Simulation summary

gaseous AsO2Cl, name: chlorodioxoarsenic
functional: binary-encounter-Bethe (BEB) theory on G0W0 levels//ωB97X-D3(BJ)
remark: not checked against measurements
total EI cross section (200 eV): 7.38 Å²
total EI cross section (500 eV): 4.45 Å²
total EI cross section (1000 eV): 2.72 Å²

gaseous ScF3, name: scandium trifluoride
functional: binary-encounter-Bethe (BEB) theory on G0W0 levels//ωB97X-D3(BJ)
remark: not checked against measurements
total EI cross section (200 eV): 6.31 Å²
total EI cross section (500 eV): 4.18 Å²
total EI cross section (1000 eV): 2.67 Å²

gaseous TiF4(NCMe), name: (acetonitrile)tetrafluorotitanium
functional: binary-encounter-Bethe (BEB) theory on G0W0 levels//ωB97X-D3(BJ)
remark: not checked against measurements
total EI cross section (200 eV): 12.4 Å²
total EI cross section (500 eV): 7.99 Å²
total EI cross section (1000 eV): 5.03 Å²

gaseous SbOF3, name: trifluorooxoantimony
functional: binary-encounter-Bethe (BEB) theory on G0W0 levels//ωB97X-D3(BJ)
remark: not checked against measurements
total EI cross section (200 eV): 7.29 Å²
total EI cross section (500 eV): 4.73 Å²
total EI cross section (1000 eV): 2.98 Å²